Within PBE0, a pair made of aluminum on the hafnium site and fluorine on the oxygen site in monoclinic HfO<sub>2</sub> is found to have a complex binding energy (Al<sub>Hf</sub><sup>0</sup> + F<sub>O</sub><sup>+</sup> -> (Al<sub>Hf</sub>-F<sub>O</sub>)<sup>+</sup>, positive means attraction) of 0.21 eV and a complex binding energy (Al<sub>Hf</sub><sup>-</sup> + F<sub>O</sub><sup>+</sup> -> (Al<sub>Hf</sub>-F<sub>O</sub>)<sup>0</sup>, positive means attraction) of 0.68 eV.
F on O's site next to Mg on Si's site in alpha-quartz SiO2 [P3221] was studied in r2SCAN (remark: the host may rearrange around F_O–Mg_Si(+1); the host may rearrange around Mg_Si(0)), where its complex binding energy (F<sub>O</sub><sup>+</sup> + Mg<sub>Si</sub><sup>0</sup> -> (F<sub>O</sub>-Mg<sub>Si</sub>)<sup>+</sup>, positive means attraction) equals 1.98 eV.